Calculated properties

Q: What does hybrid DFT (HSE06) give for SrAg4PbBi2Cr16O56 in I4?
A: The calculated band gap is 1.57 eV.